compound; symmetry; method; result
Mg13Ir; C2/m; r2SCAN meta-GGA; states at the Fermi level 0.31 per eV per atom
PuCdO4; Cmmm, #65; r2SCAN meta-GGA; sizes of spin moments (with spin-orbit coupling, Pu) 1.77 μB
Al5Cu3Sc2; Cmc2_1, #36; r2SCAN meta-GGA; "nearest neighbours (Cu–Al) 2.43 Å; nearest neighbours (Sc–Cu) 2.70 Å; nearest neighbours (Sc–Al) 2.89 Å"
Sr5Ca3Si4; Pm; r2SCAN meta-GGA; distance to the next valence band 0.02 eV